We ran SevenNet-l3i5 (machine-learned potential) on Sr₃MnFeO₇ [Cmmm] and found that its atomic volume is 13.0 Å³ per atom. We ran r2SCAN meta-GGA on CoPtAl₂ [P2₁] (uniaxial strain ε = +0.75% along [100]) and found that its electronic density of states near the Fermi level (within about 0.2 eV) is 0.227 states/eV per atom, its degree of spin polarisation around E_F is -15.16 % and its highest spin magnetic moment among all atomic sites is 1.181 μ_B. When AgTaO3 (perovskite type) is measured, the density is 9.244 g/cm³ (X-ray cell volume). We ran DFT (PBEsol) on cubic perovskite silver tantalate and found that its crystallographic density D_x is 9.041 g/cm³, its mean nearest-neighbour (NN) spacing is 2.141 Å, its cell parameter a is 3.955 Å and its avg. NN distance at the Ag site (12 neighbors) is 2.797 Å. We ran DFT (PBEsol) on ordered Mg₀.₂₅Hg₀.₇₅Se₀.₇₅Te₀.₂₅ [P3m1] (-3% (112̄0) biaxial strain) and found that its strain-induced change in total energy is 9.312 meV per atom and its average in-plane normal stress (+ tensile, − compressive) is -1.533 GPa. We ran AM05 on LuFeNO [P4/mmm] (spins up-down-up-down) and found that its electronic density of states near the Fermi level (within about 0.4 eV) is 0.693 states/eV per atom, its highest spin magnetic moment among all atomic sites is 3.324 μ_B and its energy relative to the FM-initialized state is 94.92 meV per Fe atom. When CdPbCl₆ [R3̄] is calculated with optB86b-vdW, the computed lowest direct band-gap energy E_dir is 1.121 eV. We ran SevenNet-l3i5 (machine-learned potential) on Ag3Co3Al [R3m] and found that its bulk modulus K is 119 GPa. When Co₃Ni₂Cu₂ [R3m] (pressure: 3 GPa) is calculated with r2SCAN meta-GGA, the magnetization M is 0.96 μB/atom. We ran PBEsol+DMFT on D019 Ti₃In and found that its largest lasting magnetic moment of any d shell in the paramagnetic regime is 0.234 μ_B, its maximum instantaneous local moment of a d shell is 1.693 μ_B and its m*/m_band is 1.304. We ran r2SCAN meta-GGA on C₆H₅FN₂O₂ [P2₁/c] (remark: doubtful: it includes the strain energy of another functional's geometry) and found that its formation enthalpy is -0.22 eV/atom. When Mo₄IrCoSi₂ [P4̄m2] is calculated with PBEsol+DMFT, the largest lasting magnetic moment of any d shell in the paramagnetic regime is 0.576 μ_B, the maximum instantaneous local moment of a d shell is 1.728 μ_B and the m*/m_band is 1.441. We ran M08-HX on Cu2ZnSnS4 [Pmn21] (at 12 GPa) and found that its computed lowest direct band-gap energy E_dir is 4.596 eV and its median of the optical transition energies is 10.03 eV.